hexagonal ZnO (P63mc) with Re substituting for 2.78% of the Zn atoms (1.2×10²¹ cm⁻³), neutral dopant array, unrelaxed cell (undoped r2SCAN lattice), site symmetry 1, SOC off | DFT-r2SCAN (remark: not checked against measurements; another form is close in energy, and other methods may prefer it) | calculated gap between the doped cell's filled and empty bands (at the sampled k-points) 0.458 eV